First-principles data

Formula & Case & Theory & Remark & E_seg relative to a substitutional site in bulk Cu (negative if bound) [eV] \\
\hline
Ru at the Σ13 (320)[001] STGB in fcc Cu & substituting for Cu 3.4 Å from the boundary plane, one solute atom per 0.69 nm² & DFT (r2SCAN) & this method missed its lab check & 0.04 \\